Computed values

Q: What does r2SCAN+rVV10 give for (ClO2)BF4 (Cc, no. 9)?
A: The vib. free energy (50 K) is 83 meV atom⁻¹, the vib. free energy (100 K) is 80 meV atom⁻¹, the vib. free energy (200 K) is 67 meV atom⁻¹, the vib. free energy (298 K) is 47 meV atom⁻¹, the vib. free energy (600 K) is -47 meV atom⁻¹ and the vib. free energy (1000 K) is -223 meV atom⁻¹.

Task: estimate the r²SCAN result for Ba3Sc2O6 (I4/mmm, no. 139) (calculated at 600 K).
Answer: κL along a in a single 100 nm grain 2.3 W/m-K, lattice thermal conductivity κL of an individual 100 nm crystallite along the b axis 2.3 W/m-K and c-axis lattice thermal conductivity of a single 100 nm grain 1.5 W/m-K

Q: What does HSE give for SrVSi2O6 (C2/c, no. 15)?
A: The clamped-ion dielectric permittivity ε(∞) is 3.06, the index of refraction (n) is 1.75, the optical anisotropy Δn is 0.041, the reflectivity below the band gap is 0.074 and the electronic polarizability volume is 11.5 Å³ per formula unit.

Task: estimate the r2SCAN+rVV10 result for SrInAlTe4 (P4/nbm).
Answer: vib. free energy (50 K) 22 meV atom⁻¹, vib. free energy (100 K) 14 meV atom⁻¹, vib. free energy (200 K) -14 meV atom⁻¹, vib. free energy (298 K) -53 meV atom⁻¹, vib. free energy (600 K) -219 meV atom⁻¹ and vib. free energy (1000 K) -497 meV atom⁻¹